Calculations on dissociative electron capture by Ti(SiH3)Cl3 in the gas phase giving TiCl3 + SiH3⁻ with B2GP-PLYP-D3(BJ)//ωB97X-D3(BJ) (remark: not checked against measurements) yield a thermochemical threshold at 0 K of 0.61 eV.

Calculations on the electron-induced dipolar dissociation of gaseous CFBr into Br⁻ and CF⁺ with B2GP-PLYP-D3(BJ)//ωB97X-D3(BJ) (remark: not checked against measurements) yield a thermochemical threshold at 0 K of 8.57 eV.

With r²SCAN-D4//ωB97X-D3(BJ), we obtain for electron-attachment-induced NC4H8 loss from gas-phase TaCl4(NC4H8) giving TaCl4⁻ (ligand: pyrrolidino) (remark: not checked against measurements; a ground state's spin is unsure) a thermochemical threshold at 0 K of 1.53 eV.

With CCSD(T)//ωB97X-D3(BJ), we obtain for dissociative electron capture by GeCl(OH)2 in the gas phase giving GeCl(OH) + OH⁻ (remark: not checked against measurements) a thermochemical threshold at 0 K of 0.32 eV.